Calculated properties

| Crystal | Space group | Functional | c_V(298 K) [J/(g K)] |
|---|---|---|---|
| MnGe2F6 | P21/c | r2SCAN+U | 0.623 |
| SnNb2O6 | C2/c | r2SCAN meta-GGA | 0.435 |